PBEsol predicts that intermetallic Co3Cu4 [R3m] has a total magnetic moment per atom of 0.7 μB per atom.

PBEsol+SOC gives VHf2S4Te2 [C2/m] a total magnetic moment per atom of 0.2 μB per atom.

PBEsol predicts that the (010) facet of zirconium cobalt sulfide (Zr2CoS4) [Cm] (d_slab = 3.6 Å) has a total magnetic moment per atom of 0.1 μB per atom.

LDA predicts that Fe2Co2Ge [R-3m] has a total magnetic moment per atom of 1.5 μB per atom.

r2SCAN predicts that the lacunar spinel GaV4Se8(001) surface [F-43m] (d_slab = 5.0 Å) (remark: doubtful) has a total magnetic moment per atom of 0.5 μB per atom.

HSE06 gives the (001) facet of europium hydride (EuH2) [Pnma] (d_slab = 13.8 Å) a total magnetic moment per atom of 2.3 μB per atom.

r2SCAN+rVV10 gives intermetallic V6Fe7 [R-3m] (remark: doubtful) a total magnetic moment per atom of 0.9 μB per atom.

r2SCAN predicts that a (110) film of VO2 (about 13 Å thick) has a total magnetic moment per atom of 0.3 μB per atom.

PBEsol predicts that the (100) surface of Fe5Pd7 [C2/m] (13.2 Å film) has a total magnetic moment per atom of 1.4 μB per atom.

HSE06 gives intermetallic Fe2Co5Ni5 [C2/m] (remark: doubtful: the cells may be in different spin or electronic states, so their differences needn't come from the stated change) a total magnetic moment per atom of 1.6 μB per atom.

HSE12s predicts that a sheet of VSCl [C2/m] (2 layers) has a total magnetic moment per atom of 0.7 μB per atom.

r2SCAN predicts that scandium vanadium iron oxide (Sc4VFe3O12) [P-1] has a total magnetic moment per atom of 0.8 μB per atom.